DFT results

* clean amorphous InGaZnO$_{4}$ surface, Zn atom (bonded to 2 Cl, and to 2 O of the surface) of intact adsorbed ZnCl2, θ = 0.86 nm⁻²: HSE06 ΔSCF on r²SCAN+rVV10 geometries (remark: its lab check passed, but had no case like this; one small patch, and a learned potential made the glass; its calibration, in a metal, may not carry over) binding energy E$_{b}$ of the zinc 2p3/2 level with respect to the vacuum level of the surface without adsorbates (calibrated to one measured line) 1028.52 eV
* hydroxylated wz-ZnO(0001) (5.6 μ-OH nm⁻²), surface Zn atom (bonded to 4 O, and to O of the adsorbate; 1.1 Å below the adsorbate-free surface's top heavy atom) beside intact adsorbed MoO2Cl2, θ = 0.92 nm⁻²: HSE06 ΔSCF on r²SCAN+rVV10 geometries (remark: its lab check passed, but had no case like this; the slab has an unscreened polarization field; partly dissociated, with a bond stretched by over 18%; the slab's own field lowers the top's lines by roughly 0.2 eV against the substrate's; its calibration, in a metal, may not carry over; a bond of the surface opens) binding energy E$_{b}$ of the zinc 2p3/2 level with respect to the vacuum level of the surface without adsorbates (calibrated to one measured line) 1024.19 eV